- a single Ru adatom on bare GaN(10-10): transition-state theory on HSE06//r2SCAN+rVV10 with r2SCAN+rVV10's prefactor (remark: the same calculation in r2SCAN+rVV10 missed its lab check on barriers) rate per path of hopping in the second easiest direction (25 °C) 7.7e-06 s⁻¹, rate per path of hopping in the second easiest direction (100 °C) 0.025 s⁻¹, rate per path of hopping in the second easiest direction (250 °C) 250 s⁻¹, rate per path of hopping in the second easiest direction (400 °C) 41000 s⁻¹
- a single Ni adatom on Si(100)-(2×1), with one Cl on each dimer atom: transition-state theory on HSE06//r2SCAN+rVV10 with r2SCAN+rVV10's prefactor (remark: the same calculation in r2SCAN+rVV10 missed its lab check on barriers; it lies within the top layers, so is no ordinary adatom) rate per path of hopping in the second easiest direction (25 °C) 2.9e-07 s⁻¹, rate per path of hopping in the second easiest direction (100 °C) 0.0022 s⁻¹, rate per path of hopping in the second easiest direction (250 °C) 59 s⁻¹, rate per path of hopping in the second easiest direction (400 °C) 17000 s⁻¹
- individual F atom on the (110) surface of Mo: transition-state theory on r2SCAN+rVV10 (remark: this method missed its lab check on barriers) rate per path of hopping in the second easiest direction (25 °C) 6.5e+07 s⁻¹, rate per path of hopping in the second easiest direction (100 °C) 6.2e+08 s⁻¹, rate per path of hopping in the second easiest direction (250 °C) 8.1e+09 s⁻¹, rate per path of hopping in the second easiest direction (400 °C) 3.4e+10 s⁻¹
- adsorbed Ru monomer on compressively strained Cu(110) (3%, biaxial): transition-state theory on RPBE with r2SCAN+rVV10's prefactor (remark: not checked against measurements; the adatom is metastable, as it's lower once it enters or rearranges the surface) rate per path of hopping in the second easiest direction (25 °C) 5.8e-18 s⁻¹, rate per path of hopping in the second easiest direction (100 °C) 6.1e-12 s⁻¹, rate per path of hopping in the second easiest direction (250 °C) 4.4e-05 s⁻¹, rate per path of hopping in the second easiest direction (400 °C) 0.28 s⁻¹
- adsorbed Cu monomer on the clean (001) surface of beta-Mo2N: transition-state theory on RPBE with rev-vdW-DF2's prefactor (remark: the same calculation in r2SCAN+rVV10 missed its lab check on barriers) rate per path of hopping in the second easiest direction (25 °C) 0.0017 s⁻¹, rate per path of hopping in the second easiest direction (100 °C) 2.2 s⁻¹, rate per path of hopping in the second easiest direction (250 °C) 8100 s⁻¹, rate per path of hopping in the second easiest direction (400 °C) 770000 s⁻¹
- individual Mo atom on the (211) surface of W: transition-state theory on RPBE with PBEsol's prefactor (remark: the same calculation in r2SCAN+rVV10 missed its lab check on barriers) rate per path of hopping in the second easiest direction (25 °C) 1.4e-31 s⁻¹, rate per path of hopping in the second easiest direction (100 °C) 6.8e-23 s⁻¹, rate per path of hopping in the second easiest direction (250 °C) 5.3e-13 s⁻¹, rate per path of hopping in the second easiest direction (400 °C) 1.6e-07 s⁻¹
- single Rh_ad on clean NiSi(010) (standard Pnma setting, b shorter than a and c): transition-state theory on RPBE with r2SCAN+rVV10's prefactor (remark: the same calculation in r2SCAN+rVV10 missed its lab check on barriers; the thin slab distorts; the surface is metastable, as it has a lower form) rate per path of hopping in the second easiest direction (25 °C) 5.5e-32 s⁻¹, rate per path of hopping in the second easiest direction (100 °C) 4e-23 s⁻¹, rate per path of hopping in the second easiest direction (250 °C) 5.2e-13 s⁻¹, rate per path of hopping in the second easiest direction (400 °C) 2.1e-07 s⁻¹
- lone Ir adatom on the bare (001) facet of tetragonal W2N (isotypic with β-Mo2N): transition-state theory on RPBE with rev-vdW-DF2's prefactor (remark: the same calculation in r2SCAN+rVV10 missed its lab check on barriers; the adatom is metastable, as it's lower once it enters or rearranges the surface; the surface is metastable, as it has a lower form) rate per path of hopping in the second easiest direction (25 °C) 2.3e-16 s⁻¹, rate per path of hopping in the second easiest direction (100 °C) 7.9e-11 s⁻¹, rate per path of hopping in the second easiest direction (250 °C) 0.00017 s⁻¹, rate per path of hopping in the second easiest direction (400 °C) 0.53 s⁻¹